DFT results

Task: estimate the r2SCAN+rVV10 result for the band of the Hf-N stretch of NH bonded to Hf and N (mixed with the motion of the slab's own bonds; one mode per cell) at the reacting site after the step O-HfCl3* + Me2NNH2 → O-HfCl2(NHNMe2)* + HCl (earlier: HfCl4 binds at O-H and loses Cl as HCl) on hydroxylated α-cristobalite SiO2(101) (single silanols, 4.9 OH/nm²) (1.6 nm² supercell) (remark: such values missed their lab check in r2SCAN+rVV10; the product may have lower forms; less sure, as it couples to atoms that were held).
Answer: harmonic wavenumber 661 1/cm and harmonic wavenumber after deuteration (H → D) 599 1/cm